Simulation summary

crystal; theory; remark; activation energy (E_a) relative to the adsorbed reactant state [eV]
SiCl2I2* dissociation to SiClI2* and Cl* on C54-phase TiSi2(131) with mixed Si/Ti termination (indexed with a < b < c); RPBE//rev-vdW-DF2; "an adsorbate has partly split; it probably has a faster way to split"; 0.02